With RPBE//rev-vdW-DF2, we obtain for the reaction Rh(acac)(CO)2(g) + 3/2 CH3OH(g) → Rh(s) + 3/2 HCHO(g) + 3/2 C2H2(g) + 4 CO(g) + 7/2 H2(g) (acac: acetylacetonate) (remark: this method missed its lab check, putting depositions too far uphill) a ΔEel for the reaction of 8.90 eV, a reaction free energy ΔG(T = 200 °C, pi = 1 bar for each gas) of 2.31 eV, a reaction free energy ΔG(T = 300 °C, pi = 1 bar for each gas) of 1.20 eV and a reaction free energy ΔG(T = 400 °C, pi = 1 bar for each gas) of 0.07 eV.

With optB88-vdW//rev-vdW-DF2, we obtain for the reaction of adsorbed ZnF with adsorbed H to form adsorbed Zn and adsorbed HF on Mo(110) (remark: the same calculation in rev-vdW-DF2 missed its lab check; probably too high; only an estimate, as no saddle converged) a reaction barrier referenced to the separately adsorbed reactants of 1.64 eV.

Calculations on an O atom (of a hydroxyl; neighbours Ga at 1.87 Å (which has 4 O), Zn at 1.98 Å (4 O); H at 0.987 Å; 0.99 Å from the defect) at interstitial H (charge +1; as a hydroxyl; nearest metals Zn at 2.4 Å, Ga at 2.4 Å, In at 2.4 Å, Ga at 2.8 Å and In at 2.8 Å) in non-crystalline In–Ga–Zn oxide with [In]:[Ga]:[Zn] = 1:2:1 with r2SCAN meta-GGA (remark: such values missed their lab check; a learned potential made the glass) yield an oxygen-17 quadrupolar coupling C_Q of -4.88 MHz and an EFG asymmetry parameter η of 0.74.

Calculations on the reaction Hf(NMe2)4 → Hf(NMe2)3* + NMe2* (Hf(NMe2)4 = tetrakis(dimethylamido)hafnium) at a full inhibitor layer of chlorotrimethylsilane (bound by SiMe3Cl → SiC3H8Cl* + ½ H2; 1.9 per nm²) on pristine Ru(0001) (1.57 nm² cell) with rev-vdW-DF2//r2SCAN+rVV10 (remark: not checked against measurements; other bonds change too; the inhibitors move aside, over an unknown barrier) yield an energy of the adsorbed products relative to the separated reactants of -1.73 eV.

With HSE06 ΔSCF, we obtain for an O atom (bonded to 3 Al at 1.76 to 2.08 Å; 5.2 Å into the amorphous Al2O3 from the interface) in a stack of Al₂O₃ on the In-terminated InAs(001) surface (remark: atoms' shifts narrowly missed their lab check; one small model of the interface) an O 1s XPS peak shift towards higher binding energy from the average position inside the amorphous Al₂O₃ of -0.83 eV.

Calculations on the etch step (*Si)2GeH2 + H(g) → (*Si)GeH3 + *Si• (H• breaking the Ge-Si back bond, from the Ge side; once the site has reacted with 1 H2) on Si0.5Ge0.5(100)-(2×1), with one H on each dimer atom (at a site where one Ge atom starts bonded to H at 1.53, H at 1.54, Si at 2.39, Si at 2.40 Å, 1.22 nm² cell) with r2SCAN+rVV10 (remark: one random arrangement of the alloy) yield a Ge-H distance of the newly formed bond in the product of 1.54 Å.

Calculations on an O atom (bonded to 1 In, 1 Ga and 2 Zn; 3.05 Å from the defect) at interstitial H (charge -1; as H on metal; nearest metals Zn at 1.7 Å, In at 1.9 Å, Zn at 2.9 Å, In at 2.9 Å and In at 3.4 Å) in a-InGaZnO₄ at a low density of 5.53 g/cm³ with HSE06 on r2SCAN geometries (remark: such values missed their lab check; a learned potential made the glass; usually not the lowest form at this charge) yield an oxygen-17 quadrupolar coupling C_Q of -3.42 MHz.

Calculations on an N atom (in NH; bonded to H, and to O and Si of the surface) of reacted NH (turned into H2NO (with OH from the slab, on Si)) on α-quartz SiO₂(0001) with a geminal silanol surface concentration of 9.7 × 10¹⁴ cm⁻² (coverage 0.70 per nm²) with r2SCAN on r2SCAN+rVV10 geometries (remark: other products may be lower) yield an initial-state Bader charge of N (no core hole) of -1.03 e, a q_Bader(N) with the core hole (hole charge included) of -0.90 e and a core-hole-induced increase in the adsorbate's Bader electron count (overestimates CT) of 0.59.

Calculations on S at the coincidence boundary between Cu (001) and TiN (001) (one solute atom per 0.83 nm², matched at 13:9 surface cells, rotated by 33.7°, TiN strained by 1.5% and 1.5%) with r2SCAN meta-GGA (remark: not checked against measurements; an idealized interface, with no sites tried inside the TiN) yield a free-surface segregation energy of a solute from a substitutional site in bulk Cu to the TiN fracture surface (negative if bound) of -1.67 eV.

Calculations on a T-phase (P42/nmc) HfO₂ (110) film with 2 layers of metal ions and vacuum on both sides (indexed on a 3.6 × 3.6 × 5.2 Å cell, bare, held to its symmetry) with r2SCAN+rVV10 (remark: not checked against measurements; keeps its phase only while its symmetry is held) yield a surface formation energy (mean of both faces) of 3.19 J m⁻², an excess energy over the monoclinic bulk crystal (space group P21/c) of 2714.2 meV per cation, an E − E_min (E_min: lowest energy found for this film) of 1285 meV per cation and a vacuum-level difference ΔE_vac between the two sides (absolute value) of 0.00 eV.

Calculations on the O atom (of those within 4 Å) whose 1s level changes most at an O vacancy (charge 0) in non-crystalline In–Ga–Zn oxide with [In]:[Ga]:[Zn] = 3:1:1 with LAK with a full core hole on r2SCAN geometries (remark: such values missed their lab check; a learned potential made the glass; some sites may ionize in a larger cell; some sites include a lasting rearrangement of the glass) yield an O K-edge XAS onset shift vs. the same atom without the defect (mean of 16 sites) of -0.30 eV, an O K-edge XANES onset shift vs. the same atom without the defect (min of 16 sites) of -0.81 eV, an edge-onset shift ΔE in the O K-edge absorption spectrum versus the same atom in the defect-free host, highest of 16 sites of -0.03 eV, a standard deviation (1σ) of the O K-edge absorption onset shift over 16 sites of 0.24 eV, a shift of the onset of the O K-edge absorption (relative to the same atom without the defect, mean over the 3 sites where it's bonded to 3 In) of -0.40 eV and a mean change in the oxygen K-edge X-ray absorption onset energy of the same atom on introducing the defect (3 sites coordinated to 3 In and 1 Ga) of -0.49 eV.

Calculations on the gas-phase dissociation Sb(NH2)3 → Sb(NH2)2 + NH2 with B2GP-PLYP-D3(BJ)//ωB97X-D3(BJ) (remark: not checked against measurements) yield a bond strength (BDE, 0 K) of 2.89 eV.

Calculations on the 90° head-to-tail DW on (011) in o-ZrO₂ (Pca2_1) (a twin that exchanges b and c, by the operation (a,c,-b)) with LDA on r2SCAN+rVV10 geometries (remark: not checked against measurements) yield a wall energy of 522.7 mJ/m² and a coherent domain-wall motion barrier per step, with O kept in its cation tetrahedron of 92.9 mJ/m².

Calculations on SiI₃CH₂CHCH₂_ad → SiI₂CH₂CHCH₂_ad + I_ad on δ-Ni₂Si (100) (Ni-terminated, axes b < a < c) with optB88-vdW//rev-vdW-DF2 (remark: not checked against measurements) yield a ΔEr (each adsorbed species calculated separately) of -2.09 eV.

Calculations on the reaction Mo(CO)6 → Mo(CO)5* + CO* at a full inhibitor layer of 1-hexyne (bound by BuCCH → C6H9* + ½ H2; 5.4 per nm²) on pristine W(110) (1.48 nm² cell, gas at 10 Pa) with transition-state theory on rev-vdW-DF2//r2SCAN+rVV10 (remark: not checked against measurements; from a constrained structure, not a true saddle; the final products' energy is unknown; with estimated vibrations) yield a log10 of the net rate per site in s⁻¹ at 150 °C, ignoring competing reactions of -55.8, a log10 of the net rate per site in s⁻¹ at 250 °C, ignoring competing reactions of -45.6 and a log10 of the net rate per site in s⁻¹ at 350 °C, ignoring competing reactions of -38.7.

With r2SCAN+rVV10, we obtain for Ti adatom on a free-standing InSe monolayer containing a single top-layer Se vacancy (where it lands from below) a Bader charge of Ti of 1.31 e, a local magnetic moment on the Ti atom from Hirshfeld partitioning of 1.22 μB, a total spin magnetic moment of 2 μB, a shortest Ti–Se distance d_min of 2.45 Å and a shortest Ti–In distance d_min of 2.76 Å.

Calculations on Sb(B) in cubic AsB (charge +2) with r2SCAN meta-GGA yield a Sb self-force constant (same in all directions) of 20.0 eV/Å².

Calculations on GaN (wurtzite), Sr content 4.17% and Sn content 4.17% of cation sites (stress-free, one quasi-random Ga44Sr2Sn2N48 cell, single domain) with DFT (PBEsol) (remark: the same calculation in r2SCAN+rVV10 missed its lab check) yield a piezoelectric strain coefficient d33 of 3.4 pm/V, a piezoelectric strain coefficient d31 of -1.7 pm/V, a piezoelectric strain coefficient d15 of -3.9 pm/V and an effective piezoelectric coefficient d33,f of a clamped film along c of 2.39 pm/V.

With PBE0-D3(BJ)//ωB97X-D3(BJ), we obtain for the gas-phase dissociative ionization e⁻ + Mn(OH)2 → Mn(OH)⁺ + OH + 2 e⁻ (remark: not checked against measurements) a thermochemical threshold at 0 K of 11.72 eV.

Calculations on the reaction Al-O + HF → Al-F + H-O of one molecule with one Al-O bond in amorphous Al2O3 (at one 1.85 Å bond picked for a low transition state, with the attacked Al bonded to 5 O, and the leaving O to 3 Al at angles of 92° and 145° to the bond) with r2SCAN+rVV10 (remark: a learned potential made the glass; the attacked bond doesn't fully break) yield a ΔE_ZPE at the TS (vs. free gas + empty glass) of 0.03 eV and a ΔZPE of reaction (vs. free molecule + bare glass) of 0.11 eV.

Calculations on self-trapped holes (a peroxide at charge +2) in amorphous In-Zn oxide (In:Zn = 1:3) (on atoms within a few Å of an O site at the top of the valence band, originally bonded to Zn at 1.93 Å, Zn at 2.03 Å, In at 2.09 Å) with r2SCAN meta-GGA (remark: a learned potential made the glass; not checked against measurements, and a related check on crystals missed; a single hole may be bound too weakly; one site in one model) yield a transition level ε(+/2+) measured down from the CBM of 0.60 eV, a transition level ε(0/+) measured down from the CBM of 0.64 eV, a transition level ε(+/2+) measured from the VBM of 0.24 eV and a transition level ε(0/+) measured from the VBM of 0.20 eV.

Calculations on the reaction [C2H3O2]* + MoO2Cl2 → Cl* + [C2H3O2]MoO2Cl at a full inhibitor layer of acetic acid (bound by AcOH + OH* → C2H3O2* + H2O; 3.4 per nm²), less one molecule per cell, on amorphous WO₃ with 4.1 OH/nm² (model of the native oxide on W) (1.46 nm² cell, gas at 10 Pa) with transition-state theory on r2SCAN+rVV10 (remark: not checked against measurements; from a constrained structure, not a true saddle; one patch of a glass that a learned potential made; with estimated vibrations) yield a log10 of the net rate per site in s⁻¹ at 250 °C, ignoring competing reactions of -12.4, a log10 of the net rate per site in s⁻¹ at 400 °C, ignoring competing reactions of -9.7 and a log10 of the net rate per site in s⁻¹ at 550 °C, ignoring competing reactions of -8.0.

With PBEsol on rescaled r2SCAN geometries, we obtain for the W-O pair (W on Al's site and interstitial O) in Al (Fm-3m) (108-site supercell, 2.18 Å apart, sharing no host neighbours, O beside 3 Al) (remark: not checked against measurements; takes r2SCAN's k-mesh correction, which is too large for this functional) a pair binding energy (positive when binding is favorable) of -0.706 eV.

Calculations on a single Cu adatom on one layer of pseudomorphic Ni on Cu(111) with transition-state theory on RPBE with PBEsol's prefactor (remark: not checked against measurements; the added element's arrangement is assumed; only a scale, as the barrier is under 3 kT) yield a k_hop per path along the easiest direction (T = 25 °C) of 2.4e+11 s⁻¹, a k_hop per path along the easiest direction (T = 100 °C) of 3.7e+11 s⁻¹, a k_hop per path along the easiest direction (T = 250 °C) of 6.1e+11 s⁻¹ and a k_hop per path along the easiest direction (T = 400 °C) of 8e+11 s⁻¹.